Computed values

| Compound | Space group | Case | Method | Quadrupolar coupling constant CQ of ¹¹⁵In [MHz] | N↑ − N↓ in the atom's Voronoi cell [electrons] |
|---|---|---|---|---|---|
| bixbyite In2O3 | Ia-3 | Ga on In's site next to interstitial F, charge 0, spin 1/2, on the In site with 6 O at a mean 2.18 Å, about C1 symmetry, nucleus: In with 6 O at 2.13 to 2.24 Å, 4.47 Å from the atom with the most spin | r²SCAN on HSE06 geometries | 130 | 0.002 |